Simulation summary

Within r2SCAN molecular dynamics, the recoil ejection of Cl from the surface of Cl-covered Si(111) with one Cl adsorbed on each first-layer Si atom (kick 25° from the outward normal at a random open azimuth to the Cl atom, which has 1 Cl-Si bond to the surface and is outermost, 1.15 nm² cell at 0 K) (remark: this method missed its lab check on differences between elements' cohesive energies; from the kinematics of one elastic head-on hit from behind, so not a sputtering threshold) is found to have a minimum He ion energy to give the threshold recoil of 14.3 eV, a minimum Ne ion energy to give the threshold recoil of 5.65 eV, a minimum Ar ion energy to give the threshold recoil of 5.25 eV, a minimum Kr ion energy to give the threshold recoil of 6.26 eV, a minimum Xe ion energy to give the threshold recoil of 7.81 eV and a minimum electron energy to give the threshold recoil of 78.4 keV.